Calculated properties

β-silicon nitride, Si-site Pt, net charge -2 e | DFT-r2SCAN (remark: such values missed their lab check; the ground state's spin is unsure) | N 1s binding energy shift relative to defect-free bulk in the initial-state approximation (single atom 1.9 Å from the defect centre): -1.42 eV | N 1s binding energy shift from the defect-free crystal in the initial-state approximation, for one atom 2.0 Å from the defect centre (lower value of 2 site types at this distance): -1.60 eV | N 1s BE shift vs. defect-free bulk in the initial-state approximation (single atom 2.0 Å from the defect centre, higher-valued of 2 environments at this distance): -1.09 eV | N 1s binding energy shift relative to defect-free bulk in the initial-state approximation (single atom 2.3 Å from the defect centre): -2.80 eV | N 1s binding energy shift relative to defect-free bulk in the initial-state approximation (single atom 3.0 Å from the defect centre): -1.09 eV | N 1s binding energy shift relative to defect-free bulk in the initial-state approximation (single atom 3.1 Å from the defect centre): -0.96 eV
disilicon dinitride oxide (space group No. 36), defect pair of Si-site Al and N-site C, net charge 0 e | DFT-r2SCAN (remark: such values missed their lab check) | N 1s binding energy shift from the defect-free crystal in the initial-state approximation, for one atom 2.2 Å from the defect centre (lower value of 2 site types at this distance): -0.97 eV | N 1s BE shift vs. defect-free bulk in the initial-state approximation (single atom 2.2 Å from the defect centre, higher-valued of 2 environments at this distance): -0.32 eV | O 1s binding energy shift relative to defect-free bulk in the initial-state approximation (single atom 2.2 Å from the defect centre): -0.96 eV | Si 2p binding energy shift relative to defect-free bulk in the initial-state approximation (single atom 2.4 Å from the defect centre): -0.15 eV | Si 2p binding energy shift relative to defect-free bulk in the initial-state approximation (single atom 2.5 Å from the defect centre): -0.13 eV | N 1s binding energy shift relative to defect-free bulk in the initial-state approximation (single atom 3.0 Å from the defect centre): 0.07 eV